First-principles data

DFT-r2SCAN run on CaLaSi2 [Amm2] finished: atomic volume = 24.7 Å³ per atom
DFT-r2SCAN run on Zn2ThSi4O12 [P4/nbm] finished: atomic volume = 11.4 Å³ per atom
DFT-PBEsol run on RhSb2Th [P4/nmm] finished: atomic volume = 23.2 Å³ per atom
DFT-r2SCAN run on spinel MgGa2O4 [Fd-3m] finished: atomic volume = 10.4 Å³ per atom
DFT-r2SCAN run on Ag4Ca7Si4 [Imm2] finished: atomic volume = 24.6 Å³ per atom
r2SCAN+rVV10 run on BiO2Tl [I-4m2] finished: atomic volume = 20.2 Å³ per atom
DFT-r2SCAN run on Heusler InPt2Sc finished: atomic volume = 17.5 Å³ per atom
DFT-r2SCAN run on AgCa2Si2 [Cmcm] finished: atomic volume = 22.9 Å³ per atom